First-principles data

With GGA-PBE, we obtain for a neutral Sb-on-Al antisite defect (next to 2 P and 2 Sb) in ordered AlP0.75Sb0.25 (Amm2) (supercell size: 32 atoms) (remark: doubtful) a total spin magnetic moment of the cell of 0.365 Bohr magnetons and a highest spin moment of any atom of 0.037 Bohr magnetons.

Calculations on the (111) surface of Ti (Fm-3m) (4.7 Å film) with GGA-PBE yield a ⟨dNN⟩ of 2.662 angstrom, a z_max − z_min of the slab's atomic positions of 2.066 angstrom and a shortest nearest-neighbor distance of 2.662 angstrom.

With GGA-PBEsol, we obtain for Co6Fe (R-3) a volume per atom of 10 A^3/atom.

With PBE+D3(BJ), we obtain for an isolated sheet of HfSeTe (P3m1) (5-layer-thick film) a DOS within ~0.2 eV of EF of 0.212 states/eV per atom.

Calculations on a (11-20) slab of NbSiC2 (P3m1) (4.8-Å-thick slab) with GGA-PBE yield a VBM depth below vacuum of 4.7 eV.

With HSE06@PBE, we obtain for cubic sodium sulfide a theoretical bandgap energy of 3.5 eV.

With GGA-PBE, we obtain for a (1 1 0) slab of CuCo2 (I4/mmm) (3.6-Å-thick slab) a magnetic moment of 1.2 μB/atom.

Calculations on a (11-20) slab of SnGe4Si (P3m1) (d_slab = 4.1 Å, hydrogen termination) with r²SCAN+D3(BJ)-ATM yield a theoretical bandgap energy of 2.2 eV.

With SCAN, we obtain for barium monosilicide (Cmcm) a DOS within ~0.2 eV of EF of 0.260 states/eV per atom.

Calculations on a neutral Mn vacancy in beta-MnO2 (P42/mnm) (24-atom cell, O-rich) with GGA-PBEsol yield a formation energy of 2.0 eV.

Calculations on a (1 0 0) slab of InAu3 (Pmmn) (9.4-Å-thick slab) with GGA-PBEsol yield a surface energy of 0.9 J m⁻².

Calculations on a (0 0 1) slab of GaBiO3 (C2/m) (6.9-Å-thick slab) with GGA-PBE yield a VBM depth below vacuum of 5.3 eV.

Calculations on ordered Sn0.1Ge0.9 (R3m) with r²SCAN yield a DOS within ~0.4 eV of EF of 0.036 states/eV per atom.

With GGA-PBEsol, we obtain for a neutral H interstitial in Cs2LiSbCl6 (P4/mmm) (30-atom cell) a max. displacement of host atoms of 0.415 angstrom.

With r²SCAN, we obtain for Mg5Zn2Se7 (Immm) an effective mass of electrons of 0.40 m₀.

With PBE+D3(BJ), we obtain for VMoS4 (P-6m2) a DOS within ~0.4 eV of EF of 0.292 states/eV per atom, a spin polarization around the Fermi energy of -19.14 % and a highest spin moment of any atom of 0.696 Bohr magnetons.